crystal & case & theory & remark & result \\
\hline
Si–Ge bond-breaking reaction of the SiGe model cluster Si(GeH₃)(OH)₂-GeH₃ with HF and HCl in water & associative reaction path, 1 M etchant as a preformed complex, 3 added explicit waters & PBE0-D3(BJ)/SMD//B3LYP-D4 & this method missed its lab check; the change with temperature is unreliable; ωB97M-V's barriers for Ge and SiGe are far above those from measured etch rates & common logarithm of the transition-state theory (TST) rate per bond per second with 1 molar pre-associated etchant at 80 °C 0.2 \\
reaction of the Cl⁻ anion with Ga(OH)₂(H₂O)–NHGa(OH)₂(H₂O) (model compound for GaN) that cleaves the Ga–N linkage in water & with 3 extra explicit water molecules and 1 M etchant, route where the new group first attaches to the metal & LC-ωPBE-D3(BJ)/SMD//B3LYP-D4 & this method missed its lab check; the change with temperature is unreliable; the metal has fewer neighbors than in many solids, so may react far more easily than its film; the metal may hold too few waters; ωB97M-V's barriers on metals are below measured ones; forms with a further bridge, which can be much lower, were left out & log10 of the per-bond transition state theory rate in s⁻¹ at 80 °C in 1 M etchant 4.1 \\
the aqueous cleavage of the Si-N bond of Si(NH2)(OH)2-N(SiH3)2 (a cluster model of silicon nitride) by OH⁻ & 3 further explicit waters, etchant at 1 mol/L, associative path & r2SCAN-D4/SMD//B3LYP-D4 & this method missed its lab check; the change with temperature is unreliable; ωB97M-V's Si-N barriers are far below those from measured etch rates & log10 of the per-bond transition state theory rate in s⁻¹ at 80 °C in 1 M etchant 5.2 \\
the aqueous cleavage of the Zr-N bond of Zr(OH)3-NH2 (a cluster model of the oxidised surface of a nitride of Zr) by HCl & 3 further explicit waters, etchant at 1 mol/L, its parts already together, a path on which the metal first binds the new group & LC-ωPBE-D3(BJ)/SMD//B3LYP-D4 & this method missed its lab check; the change with temperature is unreliable; the metal has fewer neighbors than in many solids, so may react far more easily than its film; the metal may hold too few waters; ωB97M-V's barriers on metals are below measured ones & common logarithm of the transition-state theory (TST) rate per bond per second with 1 molar pre-associated etchant at 80 °C 4.2 \\
Si-Ge bond breaking by H2O in the water-solvated SiF₃-GeH₃ cluster model of SiGe & associative reaction in pure water with 3 more waters included explicitly & LC-ωPBE-D3(BJ)/SMD//B3LYP-D4 & this method missed its lab check; the change with temperature is unreliable; ωB97M-V's barriers for Ge and SiGe are far above those from measured etch rates & decadic logarithm of the Eyring–Polanyi rate per bond in s⁻¹ at 80 °C in neat water -2.3; decadic logarithm of the Eyring–Polanyi rate per bond in s⁻¹ at 160 °C in neat water -0.9 \\
Si(CH₃)₃–OH + F⁻(aq) (Si–O cleavage, low-k OSG cluster model) & with 3 extra explicit water molecules and 1 M etchant, via an associative route & DLPNO-CCSD(T)/CBS//B3LYP-D4 plus ωB97M-V/SMD solvation & this method missed its lab check; the change with temperature is unreliable & log10 of the per-bond transition state theory rate in s⁻¹ at 80 °C in 1 M etchant -3.7 \\
aqueous cleavage of the B-O bond of [B(OH)3-OSiH3]⁻ (a cluster model of borosilicate glass) by water & 3 further explicit waters, in pure water, dissociative path & DLPNO-CCSD(T)/CBS//B3LYP-D4 plus ωB97M-V/SMD solvation & this method missed its lab check; the change with temperature is unreliable & decadic logarithm of the Eyring–Polanyi rate per bond in s⁻¹ at 80 °C in neat water 4.9; decadic logarithm of the Eyring–Polanyi rate per bond in s⁻¹ at 160 °C in neat water 4.9 \\
aqueous oxidation of the Si-Si bond of Si(AsH2)(SiH3)(OH)-SiH3 (a cluster model of silicon with arsenic) by H2O2 & explicit solvation by 3 extra waters, 1 molar etchant, oxidation in more than one elementary step & PBE0-D3(BJ)/SMD//B3LYP-D4 & this method missed its lab check; the change with temperature is unreliable & log10 of the per-bond transition state theory rate in s⁻¹ at 80 °C in 1 M etchant -3.1 \\
Sn–O bond-breaking reaction of NH₃ with the Sn(CH₃)(OH)₂-OSn(OH)₂CH₃ cluster (Sn-oxo photoresist model) in water & with 3 extra explicit water molecules and 1 M etchant, route where the new group first attaches to the metal & PBE0-D3(BJ)/SMD//B3LYP-D4 & this method missed its lab check; the change with temperature is unreliable; the metal has fewer neighbors than in many solids, so may react far more easily than its film; the metal may hold too few waters; ωB97M-V's barriers on metals are below measured ones; forms with a further bridge, which can be much lower, were left out & log10 of the per-bond transition state theory rate in s⁻¹ at 80 °C in 1 M etchant 8.7 \\
breaking of the Si-N bond by HF₂⁻(aq) in SiN_x modeled as the cluster SiH(OH)₂-NHSiH₃ & with 3 extra explicit water molecules and 1 M etchant, via an associative route & LC-ωPBE-D3(BJ)/SMD//B3LYP-D4 & this method missed its lab check; the change with temperature is unreliable; ωB97M-V's Si-N barriers are far below those from measured etch rates & log10 of the per-bond transition state theory rate in s⁻¹ at 80 °C in 1 M etchant 2.5 \\
reaction of HF with the Si(OH)₂O(SiH₂O)₂ ring (a cluster representing strained SiO₂) in water that breaks the Si–O bond of Si(OH)₂-O & with 3 extra explicit water molecules and 1 M etchant, via an associative route & ωB97M-V/C-PCM//B3LYP-D4 & this method missed its lab check; the change with temperature is unreliable & log10 of the per-bond transition state theory rate in s⁻¹ at 80 °C in 1 M etchant 2.0 \\
oxidation of the Si-Ge bond in the SiGe cluster model Si(GeH₃)(OH)₂-GeH₃ by aqueous peracetic acid & explicit solvation by 3 extra waters, 1 molar etchant, oxidation in more than one elementary step & r2SCAN-D4/SMD//B3LYP-D4 & this method missed its lab check; the change with temperature is unreliable; ωB97M-V's barriers for Ge and SiGe are far above those from measured etch rates & log10 of the per-bond transition state theory rate in s⁻¹ at 80 °C in 1 M etchant 2.8 \\
OH⁻-mediated Si–Ge bond scission in the SiGe model cluster SiH₃-GeH₃ in water & with 3 extra explicit water molecules and 1 M etchant, via an associative route & LC-ωPBE-D3(BJ)/SMD//B3LYP-D4 & this method missed its lab check; the change with temperature is unreliable; ωB97M-V's barriers for Ge and SiGe are far above those from measured etch rates & log10 of the per-bond transition state theory rate in s⁻¹ at 80 °C in 1 M etchant 2.7 \\
NH₄⁺-assisted In–O cleavage by aqueous HF₂⁻ in the In(OH)₂(H₂O)-OIn(OH)₂(H₂O) model of In₂O₃ & 3 additional explicit water molecules, 1 M preassociated etchant, incoming ligand binds to the metal first & PBE0-D3(BJ)/SMD//B3LYP-D4 & this method missed its lab check; the change with temperature is unreliable; rough, as its top isn't a saddle; the metal has fewer neighbors than in many solids, so may react far more easily than its film; the metal may hold too few waters; ωB97M-V's barriers on metals are below measured ones; forms with a further bridge, which can be much lower, were left out & common logarithm of the transition-state theory (TST) rate per bond per second with 1 molar pre-associated etchant at 80 °C 7.9 \\
cleavage of the Si–N bond of the silicon nitride cluster model Si(NHSiH₃)₂F-NHSiH₃ by HCl in aqueous solution & associative reaction path, 1 M etchant as a preformed complex, 3 added explicit waters & PBE0-D3(BJ)/SMD//B3LYP-D4 & this method missed its lab check; the change with temperature is unreliable; ωB97M-V's Si-N barriers are far below those from measured etch rates & common logarithm of the transition-state theory (TST) rate per bond per second with 1 molar pre-associated etchant at 80 °C 0.9 \\
the aqueous cleavage of the Ge-Ge bond of GeH2(GeH3)-GeH3 (a cluster model of germanium) by HF & 3 further explicit waters, etchant at 1 mol/L, direct path with no adduct & r2SCAN-D4/SMD//B3LYP-D4 & this method missed its lab check; the change with temperature is unreliable; ωB97M-V's barriers for Ge and SiGe are far above those from measured etch rates & log10 of the per-bond transition state theory rate in s⁻¹ at 80 °C in 1 M etchant -11.2 \\
Ge-Si bond breaking by H2O in the water-solvated GeH(SiH₃)(OH)-SiH₃ cluster model of SiGe & direct mechanism in pure water, no adduct, 3 extra explicit H2O & LC-ωPBE-D3(BJ)/SMD//B3LYP-D4 & this method missed its lab check; the change with temperature is unreliable; ωB97M-V's barriers for Ge and SiGe are far above those from measured etch rates & decadic logarithm of the Eyring–Polanyi rate per bond in s⁻¹ at 80 °C in neat water -14.6; decadic logarithm of the Eyring–Polanyi rate per bond in s⁻¹ at 160 °C in neat water -11.0 \\
reaction of the F⁻ anion with Al(OH)₂(H₂O)–NHAl(OH)₂(H₂O) (model compound for AlN) that cleaves the Al–N linkage in water & with 3 extra explicit water molecules and 1 M etchant, route where the new group first attaches to the metal & r2SCAN-D4/SMD//B3LYP-D4 & this method missed its lab check; the change with temperature is unreliable; the metal has fewer neighbors than in many solids, so may react far more easily than its film; the metal may hold too few waters; ωB97M-V's barriers on metals are below measured ones; forms with a further bridge, which can be much lower, were left out & log10 of the per-bond transition state theory rate in s⁻¹ at 80 °C in 1 M etchant 5.5 \\
the aqueous oxidation of the Ge-Si bond of GeHF2-SiH3 (a cluster model of SiGe) by HO2⁻ & 3 further explicit waters, etchant at 1 mol/L, multistep oxidation & PBE0-D3(BJ)/SMD//B3LYP-D4 & this method missed its lab check; the change with temperature is unreliable; ωB97M-V's barriers for Ge and SiGe are far above those from measured etch rates & log10 of the per-bond transition state theory rate in s⁻¹ at 80 °C in 1 M etchant 4.6 \\
OH⁻-mediated Ge–Si bond scission in the SiGe model cluster Ge(SiH₃)₂F-SiH₃ in water & with 3 extra explicit water molecules and 1 M etchant, via an associative route & LC-ωPBE-D3(BJ)/SMD//B3LYP-D4 & this method missed its lab check; the change with temperature is unreliable; ωB97M-V's barriers for Ge and SiGe are far above those from measured etch rates & log10 of the per-bond transition state theory rate in s⁻¹ at 80 °C in 1 M etchant -8.2 \\
the aqueous cleavage of the Ge-Ge bond of Ge(GeH3)2F-GeH3 (a cluster model of germanium) by HF & 3 further explicit waters, etchant at 1 mol/L, direct path with no adduct & ωB97M-V/C-PCM//B3LYP-D4 & this method missed its lab check; the change with temperature is unreliable; ωB97M-V's barriers for Ge and SiGe are far above those from measured etch rates & log10 of the per-bond transition state theory rate in s⁻¹ at 80 °C in 1 M etchant -13.2 \\
aqueous Si-O scission with the H₃PO₄/H₃O⁺ pair as the etchant (Si(OH)₂F-OSi(OH)₃ cluster for SiO₂) & associative reaction path, 1 M etchant as a preformed complex, 3 added explicit waters & PBE0-D3(BJ)/SMD//B3LYP-D4 & this method missed its lab check; the change with temperature is unreliable & common logarithm of the transition-state theory (TST) rate per bond per second with 1 molar pre-associated etchant at 80 °C 3.4; common logarithm of the transition-state theory (TST) rate per bond per second with 1 molar pre-associated etchant at 160 °C 3.0 \\
the aqueous cleavage of the Ge-Ge bond of GeH(GeH3)(SiH3)-GeH3 (a cluster model of SiGe) by OH⁻ & 3 further explicit waters, etchant at 1 mol/L, direct path with no adduct & r2SCAN-D4/SMD//B3LYP-D4 & this method missed its lab check; the change with temperature is unreliable; ωB97M-V's barriers for Ge and SiGe are far above those from measured etch rates & log10 of the per-bond transition state theory rate in s⁻¹ at 80 °C in 1 M etchant -3.3 \\
aqueous cleavage of the Zn-O bond of Zn(OH)(H2O)2-OZn(OH)(H2O)2 (a cluster model of an oxide of In, Ga, Zn or Sn, such as IGZO or ITO) by Cl⁻ & with 3 extra explicit water molecules and 1 M etchant, route where the new group first attaches to the metal & PBE0-D3(BJ)/SMD//B3LYP-D4 & this method missed its lab check; the change with temperature is unreliable; the metal has fewer neighbors than in many solids, so may react far more easily than its film; the metal may hold too few waters; ωB97M-V's barriers on metals are below measured ones; forms with a further bridge, which can be much lower, were left out & log10 of the per-bond transition state theory rate in s⁻¹ at 80 °C in 1 M etchant 6.5 \\
the aqueous cleavage of the Si-N bond of Si(CH3)(OH)2-NHSiH3 (a cluster model of SiCN) by acid hydrolysis with H3O⁺ & 3 further explicit waters, etchant at 1 mol/L, associative path & ωB97M-V/C-PCM//B3LYP-D4 & this method missed its lab check; the change with temperature is unreliable; ωB97M-V's Si-N barriers are far below those from measured etch rates & log10 of the per-bond transition state theory rate in s⁻¹ at 80 °C in 1 M etchant 5.3; log10 of the per-bond transition state theory rate in s⁻¹ at 160 °C in 1 M etchant 4.6 \\
rupture of the Si–O bond of the HSQ model compound SiH₃–OSiH₃ by the OH⁻ anion in aqueous media & with 3 extra explicit water molecules and 1 M etchant, via an associative route & DLPNO-CCSD(T)/CBS//B3LYP-D4 plus ωB97M-V/SMD solvation & this method missed its lab check; the change with temperature is unreliable; rough, as its top isn't a saddle & log10 of the per-bond transition state theory rate in s⁻¹ at 80 °C in 1 M etchant 5.8 \\
Si–O bond cleavage in the silicon oxynitride cluster model Si(NHSiH₃)₂(OH)-OSiH₃ by F⁻ in aqueous solution & with 3 extra explicit water molecules and 1 M etchant, via an associative route & LC-ωPBE-D3(BJ)/SMD//B3LYP-D4 & this method missed its lab check; the change with temperature is unreliable & log10 of the per-bond transition state theory rate in s⁻¹ at 80 °C in 1 M etchant -0.9 \\
aqueous cleavage of the Hf-O bond of Hf(OH)3-OTi(OH)3 (a cluster model of doped or mixed HfO2) by HCl & 3 additional explicit water molecules, 1 M preassociated etchant, incoming ligand binds to the metal first & r2SCAN-D4/SMD//B3LYP-D4 & this method missed its lab check; the change with temperature is unreliable; the metal has fewer neighbors than in many solids, so may react far more easily than its film; the metal may hold too few waters; ωB97M-V's barriers on metals are below measured ones; forms with a further bridge, which can be much lower, were left out & common logarithm of the transition-state theory (TST) rate per bond per second with 1 molar pre-associated etchant at 80 °C 1.7 \\
aqueous-phase Si-N cleavage by HF + AcOH in SiF₃-N(SiH₃)₂ (SiN cluster model) & associative reaction path, 1 M etchant as a preformed complex, 3 added explicit waters & r2SCAN-D4/SMD//B3LYP-D4 & this method missed its lab check; the change with temperature is unreliable; ωB97M-V's Si-N barriers are far below those from measured etch rates & common logarithm of the transition-state theory (TST) rate per bond per second with 1 molar pre-associated etchant at 80 °C 7.4 \\
the aqueous cleavage of the Ge-O bond of GeH3-OH by HF & 3 further explicit waters, etchant at 1 mol/L, associative path & DLPNO-CCSD(T)/CBS//B3LYP-D4 plus ωB97M-V/SMD solvation & this method missed its lab check; the change with temperature is unreliable & log10 of the per-bond transition state theory rate in s⁻¹ at 80 °C in 1 M etchant -0.9 \\
wet-chemical oxidation of the Si-H bond in Si(OH)₂F-H with aqueous PAA (peracetic acid) & explicit solvation by 3 extra waters, 1 molar etchant, oxidation in more than one elementary step & LC-ωPBE-D3(BJ)/SMD//B3LYP-D4 & this method missed its lab check; the change with temperature is unreliable & log10 of the per-bond transition state theory rate in s⁻¹ at 80 °C in 1 M etchant -5.4 \\
reaction of the HfO₂ model cluster Hf(OH)₃-OHf(OH)₃ with two molecules of HF in water that breaks the Hf–O bond & 3 additional explicit water molecules, 1 M preassociated etchant, incoming ligand binds to the metal first & r2SCAN-D4/SMD//B3LYP-D4 & this method missed its lab check; the change with temperature is unreliable; the metal has fewer neighbors than in many solids, so may react far more easily than its film; the metal may hold too few waters; ωB97M-V's barriers on metals are below measured ones; forms with a further bridge, which can be much lower, were left out & common logarithm of the transition-state theory (TST) rate per bond per second with 1 molar pre-associated etchant at 80 °C 4.9 \\